DFT results

When Nb5Cr intermetallic (space group Cmmm) (-3.6% biaxial strain in the (010) plane) is calculated with HSE12s, the DOS within ~0.2 eV of E_F is 0.870 states/eV per atom, the strain energy per atom is 16.85 meV per atom and the mean in-plane stress σ_∥ (positive = tensile) is -3.334 GPa. We ran OFR2 on AgAu2Cu2 intermetallic (space group C2/m) and found that its enthalpy of formation is 0.0 eV atom⁻¹. When LuCuO2 (space group P63/mmc) is calculated with DFT (r2SCAN), the average volume per atom is 14 Å3/atom. We ran DFT (LDA) on lithium fluorosulfonate (space group C2/m) (+0.75% biaxial strain in the (001) plane) and found that its calculated minimum direct band gap is 5.941 eV. We ran DFT (PBEsol) on L12 ScIr3 (space group Pm-3m) and found that its DOS within ~0.2 eV of E_F is 1.032 states/eV per atom, its mean magnitude of the group velocity on the Fermi surface is 4.042 10⁵ m/s, its isotropic shear modulus μ (Hill approximation) is 129.9 GPa, its VRH-averaged elastic modulus E is 336.5 GPa, its elastic modulus C11 is 374.5 GPa and its elastic modulus C12 is 223.9 GPa. When MoGeO2 (space group C2/m) (-1% biaxial strain in the (010) plane) is calculated with DFT (PBEsol), the average volume per atom is 12 Å3/atom. When lead(IV) sulfide (space group Pnnm) is calculated with WC, the average volume per atom is 28 Å3/atom. When In2AlN3 (space group P3m1) (at 10 GPa) is calculated with DFT (PBEsol) (remark: without LO-TO splitting), the highest optical phonon frequency at Γ is 790 cm-1. We ran r2SCAN+D3(BJ) on Li2H4O2BrI (space group Pmm2) (+0.5% uniaxial strain along [001]) and found that its lowest zone-centre optic mode frequency (negative when imaginary) is 47.35 cm-1, its one-third of the trace of the high-frequency dielectric tensor is 3.024 and its long-wavelength refractive index n_∞ averaged over polarisation directions is 1.739. We ran DFT (r2SCAN) on BaZn2AlSn intermetallic (space group I4mm) and found that its average volume per atom is 24 Å3/atom. We ran Stillinger-Weber (force field) on HgZnSeS (space group Cc) (+2.4% uniaxial strain along [010], other dimensions held) and found that its strain energy per atom is 4.729 meV per atom and its uniaxial stress (tension positive) is 2.598 GPa. When hexagonal Sb2Te (space group P-3m1) (+0.75% biaxial strain in the (10-10) plane) is calculated with vdW-DF-cx, the DOS within ~0.2 eV of E_F is 0.077 states/eV per atom, the strain energy per atom is 0.735 meV per atom and the mean in-plane stress σ_∥ (positive = tensile) is 0.451 GPa. When HfZrTiMnAl3 (space group P3m1) is calculated with DFT (LDA) (remark: doubtful: it includes the strain energy of another functional's geometry), the enthalpy of formation is -0.2 eV atom⁻¹. When KGeP (space group P3m1) is calculated with DFT (PBEsol), the K_0 is 39 GPa. When TlHIBr (space group Ima2) is calculated with DFT (r2SCAN), the average electron effective mass is 0.32 m_e. We ran M08-SO on AlIn3N2PAs (space group P1) (-3% uniaxial strain along [001], other dimensions held) and found that its calculated band gap is 3.0 eV.